Q: What does r2SCAN+rVV10 give for a neutral H interstitial in NaYbS2 in R-3m (28-atom cell) (remark: 4f moments left out)?
A: The net magnetic moment of the simulation cell (spin only) is 1 μ_B and the maximum spin magnetic moment on a single atom is 0.207 μ_B.

Q: What does vdW-DF-cx give for a zirconium substitutional on gallium in Sc₂GaN₃ in I4/mmm (substituted fraction x = 1/5)?
A: The calculated largest energy gap near the Fermi level is 0.368 eV and the calculated electronic gap between occupied and empty levels is 0.000 eV.

Task: estimate the DFT (PBEsol) result for a (112̄0)-oriented surface of LiBiO₃ (lithium bismuthate) in R3̄c (5.4 Å slab).
Answer: γ_surf 1.04 J/m^2

Task: estimate the DFT (PBE) result for Nb₆AlIn in Pm3̄.
Answer: average volume per atom 18.1 Å³/atom